DFT results

Within transition-state theory on PBEsol with r²SCAN+rVV10's prefactor, a single Ti atom adsorbed on Cu(110) (remark: the same calculation in r2SCAN+rVV10 missed its lab check on barriers; the adatom is metastable, as it's lower once it enters or rearranges the surface; the prefactor is assumed, and may be tenfold off; only a scale, as the barrier is under 3 kT) is found to have a surface exchange rate per path for the adatom at 250 °C of 2.5e+11 s⁻¹ and a surface exchange rate per path for the adatom at 400 °C of 4.2e+11 s⁻¹.